Calculated properties

DFT (PBEsol) predicts that the $\mathrm{Mn_{V}}$ defect in VFeN$_{2}$ in P-4m2 (substituted fraction x = 1/8) has a lattice parameter a of 3.043 Å, a c-axis lattice parameter of 4.228 Å, a mean dopant-site bond length (CN = 4) of 1.813 Å and a relative change in mean atomic volume of -0.915 %.

DFT (PBE) predicts that the $\mathrm{Rh_{Cu}}^{0}$ defect (site 1 of 2) in IrRhCu$_{6}$ in P-6m2 (cell size N$_{atoms}$ = 24) has an average DOS within approximately ±0.4 eV of the Fermi level of 0.893 states/eV per atom.

DFT (PBEsol) predicts that the $\mathrm{Mo_{Hf}}$ defect in HfTiTa$_{2}$Nb$_{2}$C$_{6}$ in P3m1 (substituted fraction x = 1/4) has an average DOS within approximately ±0.4 eV of the Fermi level of 0.328 states/eV per atom.

SevenNet-0 (machine-learned potential) gives IrPd2NiGe2 in P21/m (remark: without LO-TO splitting) a highest Γ-point phonon frequency of 247 cm⁻¹.